Calculations on a nitrogen dopant on a phosphorus site (N_P) (site 7 of 7) in Al3In5P7Sb in #6 (on 1 of 14 sublattice sites) with r²SCAN yield an energy of substitution of 1.23 eV.